crystal & space group & case & method & remark & result \\
\hline
the transition state of the gas-phase ligand exchange RuHCl3 + BH3 → RuH2Cl2 + BH2Cl & - & triplet path, step 2 of 2 & ωB97X-D3(BJ) & - & B-Cl distance (bond that the reaction forms) 1.92 Å; B-Cl Mayer bond order (bond that the reaction forms) 0.82 \\
amorphous In-Ga-O with In:Ga = 1:2 & - & O atom (neighbours Ga at 1.79 Å (which has 4 O), In at 2.02 Å (5 O), In at 2.12 Å (6 O)), defect-free, quenched sample 3, 1 eV broadening, energy scale calibrated to ZnO's measured peak & r²SCAN with a full core hole & not checked against measurements; a learned potential made the glass & peak cross-section of the O K-edge absorption (1st of 3 peaks) 0.99 Mb; peak cross-section of the O K-edge absorption (2nd of 3 peaks) 0.71 Mb; peak cross-section of the O K-edge absorption (3rd of 3 peaks) 0.91 Mb \\
wurtzite GaN & P63mc & F on N's site next to Mn on Ga's site, charge +1, spin 5/2, about Cs symmetry, nucleus: Mn with 3 N at 2.02 to 2.03 Å and 1 F at 2.29 Å, part of the defect and with the most spin & PBEsol on HSE06 geometries & not checked against measurements & quadrupole coupling eQVzz/h of ⁵⁵Mn 104 MHz \\
a-In–Ga–Zn–O with cation ratio In:Ga:Zn = 1:2:1 & - & metal with a share of the trapped electrons at an O vacancy (charge 0) & HSE06 on r²SCAN geometries & such values missed their lab check; a learned potential made the glass; some sites include a lasting rearrangement of the glass & size of the quadrupole coupling C_Q of ⁷¹Ga (highest of 38 sites where that is Ga) 35.0 MHz; scatter (1σ) of the size of the quadrupole coupling C_Q of ⁷¹Ga (over 38 sites where that is Ga) 6.5 MHz; size of the quadrupole coupling C_Q of ⁷¹Ga (mean over the 35 sites where it's bonded to 3 O) 19.7 MHz; size of the quadrupole coupling C_Q of ⁷¹Ga (mean over the 3 sites where it's bonded to 4 O) 22.8 MHz \\
H interstitial near the SiO2/GaN(1-100) interface & - & 5.3 Å into the GaN from interface 1, bonded to 1 N at charge +1, bonded to 3 Ga at charge -1, Fermi level at the VBM of GaN, against H2 molecules & HISS & one site in one model; its depth differs with its charge; not checked against measurements & formation energy (charge +1) -1.05 eV \\
proton dissociation step [Ni(C3H4N2)2(H2O)4]^2+ <=> [Ni(C3H4N2)2(OH)(H2O)3]^+ + H^+ in water & - & ligand, in any protonation state: imidazole & r²SCAN-D4/SMD//B3LYP-D4 with 12 explicit outer waters & the same calculation in ωB97M-V/SMD missed its lab check; the method's mean absolute error on like measurements is 2.6 log units & pKa at 25 °C 6.5 \\
bare Cu2O(111) & - & etch step F2(g) → F (on 1 Cu) + F (on 3 Cu), with the surface's Cu-Cu and Cu-Cu formed, and Cu-Cu and Cu-Cu parted (F2 breaking its F-F bond), 1.24 nm² cell & r²SCAN+rVV10 & the surface is metastable, as it has a lower form & highest occupied level of the slab (before the step, relative to vacuum) -5.20 eV; lowest unoccupied level of the slab (before the step, relative to vacuum) -4.31 eV \\
the N-terminated rock-salt TaN(111) / C54 TiSi2(001) junction & - & listed from the bottom up, matched at 7:3 surface cells, strained by up to 0.3%, each crystal's close-packed rows turned from the last one's by 18°, with a the shortest axis and c the longest & PBEsol with spin–orbit coupling + Landauer transport & the same calculation in r2SCAN missed its lab check on sharp joins of pure metals; an idealized interface; a layer is distorted or partly rebuilt & specific resistance 2.39 fΩ m²; mean electron reflection probability (incident from the upper TiSi2) 49.0 %; Landauer conductance per area 0.2751 ×10¹⁵ S/m² \\
S diffusion along the (11-22)[1-100] symmetric tilt grain boundary in hcp Ru & - & - & PBEsol & the same calculation in r2SCAN missed its lab check & energy of the substitutional S above the most stable state of S there 0.00 eV; energy of the pair of substitutional S and a vacancy on Ru sites above the most stable state of S there 1.37 eV; energy of the S interstitial or interstitialcy above the most stable state of S there 0.21 eV \\
adsorbed niobium cluster of 6 atoms on the clean Ti-terminated TiN(111) surface & - & unreacted with the surface & RPBE & the same calculation in r2SCAN+rVV10 missed its lab check; a larger cell may hold a lower, longer shape; the slab's magnetism may be an artefact & energy of the heaped or upright form less the flat-lying form 0.14 eV \\
α-cristobalite SiO2(101) slab bearing 4.9 single silanols (≡Si-OH) per square nanometer of surface & - & band of the bend of CH bonded to two C and Ir (mixed with the twist of CH2 bonded to two C; the 3rd highest in wavenumber of 8 such; one mode per cell) at the reacting site after the step O-H* + Ir(EtCp)(cod) → O-Ir(cod)* + EtCpH (cod = 1,5-cyclooctadiene), 1.6 nm² cell & PBEsol & not checked against measurements; another conformer than in r2SCAN+rVV10; the product may have lower forms & infrared intensity (per cell, field normal to the surface) 0.8 km/mol \\
polar orthorhombic (Pca2_1) Hf0.5Zr0.5O2, Sr on 3.12% of cation sites, compensating O vacancies on 1.56% of O sites, uncompensated O vacancies on 3.12% of O sites & - & stress-free, one quasi-random Zr16Hf15SrO61 cell & r²SCAN+rVV10 & not checked against measurements & Hill bulk modulus 208 GPa; Hill shear modulus 103 GPa \\